{"compound": "Ba2LaO6Ta", "space_group": "R-3", "system": "Sr_Ta defect, 1 out of 4", "method": "r²SCAN", "net μ_spin per cell [Bohr magnetons]": 3, "largest local spin magnetic moment μ_spin [Bohr magnetons]": 0.415}